Simulation summary

When Al on Si's site next to Al on Si's site in Si2N2O in Cmc21 (charge -1, C1 symmetry) is calculated with r2SCAN, the Al-O bond distance at the defect site is 1.701 Å and the net integrated spin magnetization is 1 μ_B.
We ran r²SCAN+rVV10 on a surface Al atom (bonded to 3 O, and to Cl of the adsorbate; 0.3 Å above the adsorbate-free surface's top heavy atom) beside intact adsorbed SiMe3Cl on pristine α-Al2O3(0001) (adsorbed at a surface density of 0.73 × 10¹⁴ per cm²) (remark: at best metastable, as a reacted form is lower) and found that its bonded Al–O distance is 1.71 Å and its surface–adsorbate Al–Cl bond length is 2.36 Å.
We ran r²SCAN+rVV10 on an Al atom (in C3H9AlNO; bonded to O and N, and to 2 O of the surface) of the adsorbed product of the step O-AlMe(OiPr)* + NH3 → O-Al(NH2)(OiPr)* + CH4 (earlier: AlMe2(OiPr) monomer binds at O-H and loses Me as CH4) on α-cristobalite SiO2(101) with 4.9 Q³ silanols/nm² (adsorbed at a surface density of 0.61 × 10¹⁴ per cm²) (remark: the product may have lower forms) and found that its bonded Al–O distance is 1.72 Å, its bonded Al–N distance is 1.83 Å, its distance from Al to the nearest surface O atom is 1.72 Å, its maximum Al–O bond distance to the substrate is 1.94 Å and its vertical offset Δz from the highest non-H atom of the pre-adsorption surface is 0.7 Å.